W4AlLiSi7N16 (R3m, rhombohedral) was studied in DFT (r2SCAN), where its energy above competing phases equals -1 meV/atom and its cohesive energy equals 6.19 eV/atom.
Ge2SbTe2 (R3m, rhombohedral) (temperature: 300, bands: hse06, carriers: electrons, doping: 19) was studied in strained cells' levels (r2SCAN, without spin-orbit coupling), where its electrons' deformation potential equals 3.1 eV.
Within r2SCAN+rVV10, from the Fermi surface, AlCa2GeO6 (Fm-3m, cubic) is found to have a mean plasma frequency of 2.59 eV.
3R-Nb2CS2 was studied in DFT (r2SCAN), where its energy of formation equals -1.0 eV/atom.
fluorite-type platinum dialuminide(110) (Fm-3m, cubic) was studied in DFT (r2SCAN), where its surface energy equals 1.5 J/m2.
Sb6Te2Se (R-3m, rhombohedral) was studied in r2SCAN+rVV10, where its density equals 6.10 g/cm³, its energy above competing phases equals 18 meV/atom, its cohesive energy equals 2.79 eV/atom and its states at Fermi level equals 0.07 per eV per atom.
Zn2SnS4 (I-4) was studied in r2SCANh, where its electronic permittivity equals 5.38, its lowest optical vibration at Γ equals 96 cm⁻¹ and its highest vibration at Γ, with the longitudinal shift equals 383 cm⁻¹.
Within DFT (r2SCAN), the (310) surface of VW (Pm-3m) is found to have a surface energy of 3.5 J/m2.